{"compound": "Cs₃MnO₃", "space_group": "P1", "system": "Ba dopant on a Cs site (5-fold site), 1 in every 12 substituted", "method": "r²SCAN+rVV10", "remark": "doubtful: it includes the strain energy of another functional's geometry", "substitution energy [eV]": -0.7}
{"compound": "VW2B2", "space_group": "P4/mbm", "system": "Ti substituting for V, 1 in 6", "method": "DFT (LDA)", "remark": "doubtful: it includes the strain energy of another functional's geometry", "substitution energy [eV]": -0.2}
{"compound": "AgZnGa", "space_group": "P3m1", "system": "(11-20) surface, 5.8 Å film", "method": "DFT (r2SCAN)", "remark": "doubtful", "density of states within about 0.2 eV of the Fermi level [states/eV per atom]": 0.350}
{"compound": "BiAs₃Se₆(010) surface", "space_group": "P2₁/m", "system": "3.8 Å thick layer", "method": "HISS+SOC", "calculated band gap [eV]": 2.2}
{"compound": "CrMoPt₆", "space_group": "P6̄m2", "method": "hybrid DFT (HSE06)", "calculated band gap [eV]": 0.0}
{"compound": "GaP", "space_group": "P42/mnm", "method": "revTPSS", "calculated smallest direct gap [eV]": 1.405, "lab value": "GaP (F-43m): smallest direct gap = 2.88 eV (0 K, optical absorption)"}
{"compound": "MgHgZn₄S₆", "space_group": "P3m1", "system": "neutral Hg-on-Zn antisite defect (site 1 of 4), 36-atom supercell, elemental reference states", "method": "PET-MAD-S 1.6 (machine-learned potential)", "formation energy [eV]": 1.6}
{"compound": "TaOsSb", "space_group": "F-43m", "method": "DFT (LDA)", "hole mass (harmonic mean over directions) [m_e]": 0.537}
{"compound": "Sr₃SnGe₂F₁₈", "space_group": "R32", "method": "GAM", "mean electron effective mass [m_e]": 0.71}
{"compound": "Mn₂NiAl₃", "space_group": "P4/mmm", "method": "DFT-PBEsol", "volume [Å³/atom]": 12}
{"compound": "TiGeO4", "space_group": "Pmc21", "system": "N substituting for O (next to 2 Ge and 1 Ti), 1 in 16", "method": "DFT (r2SCAN)", "net spin moment of the cell [μB]": 1, "largest spin moment on one atom [μB]": 0.702}
{"compound": "ordered PtS₀.₂SeTe₀.₈", "space_group": "P3m1", "system": "P dopant on a Se site (site 2 of 5), 1 in every 15 substituted", "method": "r²SCAN+D3(BJ)", "lattice constant a [Å]": 3.841, "lattice constant c [Å]": 25.85, "mean distance from the doped site to its 3 nearest neighbours [Å]": 2.419, "change in volume per atom [%]": -0.371}
{"compound": "Co₄Ga₃Ge(110) surface", "space_group": "P4/mmm", "system": "6.0 Å thick layer", "method": "PBEsol+DMFT", "calculated band gap [eV]": 0.0}
{"compound": "Sc5Fe2Cu", "space_group": "Fmmm", "system": "Au substituting for Cu, 1 in 4", "method": "hybrid DFT (HSE06)", "substitution energy [eV]": -2.0}
{"compound": "Hf₆FeNi(100) surface", "space_group": "I4/mmm", "system": "6.7 Å thick layer", "method": "hybrid DFT (HSE06)", "calculated band gap [eV]": 0.0}
{"compound": "MnSnS₄", "space_group": "P2/m", "system": "free-standing 2D crystal, number of layers: 1", "method": "rVV10", "formation energy [eV/atom]": -0.5}
{"compound": "CrCo₅(010) surface", "space_group": "Cm", "system": "6.2 Å thick layer", "method": "DFT (r2SCAN)", "remark": "doubtful: the cells may be in different spin or electronic states, so their differences needn't come from the stated change", "surface energy [J/m2]": 2.5}
{"compound": "BaPd₂Ag₄(100) surface", "space_group": "I4/mmm", "system": "7.0 Å thick layer", "method": "r²SCAN+SOC", "work function [eV]": 3.7}
{"compound": "KLuO₂", "space_group": "R3̄m", "system": "neutral Lu vacancy defect, calculated in a cell of 28 atoms", "method": "PBEsol+SOC", "net spin moment of the cell [μB]": 2.924, "largest spin moment on one atom [μB]": 0.232, "largest orbital moment on one atom, in size [μB]": 0.051}
{"compound": "PoGa₂Se₄", "space_group": "I4/m", "method": "DFT (r2SCAN)", "hole mass (harmonic mean over directions) [m_e]": 0.830}
{"compound": "MgFe₂O₄ (magnesium ferrite)", "space_group": "P2/m", "method": "r²SCANh", "calculated widest gap near the Fermi level [eV]": 3.596, "calculated gap between filled and empty levels [eV]": 3.596, "largest spin moment on one atom [μB]": 3.744, "lab value": "MgFe2O4 (spinel, Fd-3m): ordered moment = 2.48 μB (for Fe, Fe3+ on octahedral B site, 14 mol% Mg on A sites, neutron diffraction)"}
{"compound": "ordered Sn₀.₅Ge₀.₅O₂(001) surface", "space_group": "C2/m", "system": "14.8 Å thick layer", "method": "DFT (r2SCAN)", "surface energy [J/m2]": 0.6}
{"compound": "CuCrO2", "space_group": "C2/m", "system": "neutral H interstitial, 32-atom cell", "method": "DFT (r2SCAN)", "net spin moment of the cell [μB]": 1, "largest spin moment on one atom [μB]": 2.821}
{"compound": "TaMoSiC3", "space_group": "P3m1", "method": "DFT-PBEsol", "density of states within about 0.4 eV of the Fermi level [states/eV per atom]": 0.478}
{"compound": "GeSi₁₁", "space_group": "C222", "method": "DFT-PBEsol", "calculated widest gap near the Fermi level [eV]": 0.437, "calculated gap between filled and empty levels [eV]": 0.437}
{"compound": "ordered Ge₀.₅Si₀.₅O₂", "space_group": "Pmmm", "method": "DFT (r2SCAN)", "mean electron effective mass [m_e]": 0.37}
{"compound": "RuSi₇Ge₈", "space_group": "Cm", "system": "small pair separation", "method": "MACE-MPA-0 (machine-learned potential)", "interaction energy of the pair (negative for attraction) [eV]": -0.494}
{"compound": "La₃Pd₂Ge₂", "space_group": "Immm", "method": "SG4", "density of states within about 0.4 eV of the Fermi level [states/eV per atom]": 0.843}
{"compound": "V₆CrGe", "space_group": "Pm3̄", "system": "neutral H at an interstitial site, calculated in a cell of 32 atoms", "method": "r²SCAN-L", "density of states within about 0.4 eV of the Fermi level [states/eV per atom]": 0.908}
{"compound": "Ir₈Al₇Co", "space_group": "I4/mmm", "system": "small pair separation", "method": "HISS", "remark": "doubtful: it includes the strain energy of another functional's geometry", "interaction energy of the pair (negative for attraction) [eV]": 0.585}
{"compound": "LaYO3", "space_group": "R-3", "system": "(10-11) surface, 9.8 Å film", "method": "hybrid DFT (HSE06)", "calculated smallest direct gap [eV]": 4.087}
{"compound": "MnFeB₂(010) surface", "space_group": "Amm2", "system": "8.7 Å thick layer", "method": "DFT (r2SCAN)", "net magnetic moment [μB/atom]": 1.1}